DFT results

[hybrid DFT (HSE06)] Ti₄Fe₂As₃, (010) film, ~11 Å slab cut parallel to {10-10} of the hexagonal parent structure, with Hf occupying the outermost Ti sites: magnetic moment = 0.5 μB per atom
[r2SCAN+SOC] TaNbW₆ (Imm2), (010)-oriented surface, 9.0 Å thick film (remark: doubtful: it includes the strain energy of another functional's geometry): surface energy per unit area = 3.3 J m⁻²
[DFT (r2SCAN)] CaSc₂Zr₃N₆ (P-1), neutral H interstitial defect, 36-atom supercell: maximum displacement of a host atom from its unrelaxed position = 0.170 Å
[DFT (r2SCAN)] Ca₄SbTe₂Br (Cccm): E_f = -1.8 eV per atom
[r2SCAN+SOC] ScIr₃B₂ (P6/mmm), Mg-on-Sc substitution, 11.1% Mg substitution (remark: doubtful: the cells may differ in a second way, such as a distortion that only some of them made, so their differences needn't come from the stated change): electronic density of states near the Fermi level (within about 0.4 eV) = 0.310 states/eV per atom
[DFT (PBEsol)] Y3Ag2Si4 (C2/m), Ge substituting for Si (next to 2 Ag and 1 Si), 1 in 12: electronic density of states near the Fermi level (within about 0.4 eV) = 0.374 states/eV per atom
[TM] SnZnSSe, sheet (remark: doubtful): CBM depth below vacuum = 3.9 eV
[hybrid DFT (HSE06)] Sr₅Ca₃Ni₄ (P1) (remark: doubtful: it includes the strain energy of another functional's geometry): energy relative to the composition-weighted average of Ca₂Ni and Sr₂Ni in their C2/m forms = 6.102 meV per atom
[DFT (PBEsol)] NbNiCuAl (F-43m), neutral vacant Nb site, 32-atom supercell, elemental reference states: formation enthalpy = -1.0 eV
[DFT (r2SCAN)] Co3Ga2SnGe (C2/c): electronic density of states near the Fermi level (within about 0.4 eV) = 0.429 states/eV per atom, spin polarization ratio near the Fermi energy = -7.73 %, max. atomic spin moment m_s = 0.881 μB, energy relative to the composition-weighted average of Co₃Ga₂Ge₂ and Co₃Ga₂Sn₂ in their Immm forms = 6.406 meV per atom
[hybrid DFT (HSE06)] gurimite (barium orthovanadate), Zr-on-Ba substitution (6-fold site), 16.7% Zr substitution (remark: doubtful: two programs disagree under PBEsol): max. atomic spin moment m_s = 1.558 μB
[SOGGA] In₅Ga₃Se₄S₄ (P3m1), neutral vacant Ga site (site 2 of 3), 48-atom supercell (remark: doubtful: the moment doesn't fit the electron count, so bands are partly filled on this k-mesh): theoretical electronic gap between occupied and empty levels = 0.000 eV
[DFT-LDA] Ca₂Ag₄Al₅ (Fmmm), neutral interstitial Ca, 33-atom supercell, elemental reference states (remark: doubtful: it includes the strain energy of another functional's geometry): formation enthalpy = 0.0 eV
[SevenNet-l3i5 (machine-learned potential)] MgHgI₂ (R-3m), (11-20)-oriented surface, 8.2 Å thick film (remark: doubtful: the cells may differ in a second way, such as a distortion that only some of them made, so their differences needn't come from the stated change): surface energy per unit area = 0.0 J m⁻²
[r2SCAN+SOC] MgPtIn (I4mm), (100)-oriented surface, 15.6 Å thick film: surface energy per unit area = 1.2 J m⁻²
[DFT (PBEsol)] PdTeI2, S substituting for I (2-fold site) in a sheet, 25% S (remark: doubtful): work function Φ = 5.8 eV